C10H8N2 in P21/c, uniaxial strain ε = +1% along [001] by r²SCAN+D3(BJ) -> CBM effective mass 4.25 m_e